Calculated properties

tetragonal PaBiSrO₂ [No. 107] | DFT (r2SCAN) | average Sr Bader charge 1.50 e | average Bi Bader charge -1.29 e | average Pa Bader charge 2.43 e | average O Bader charge -1.32 e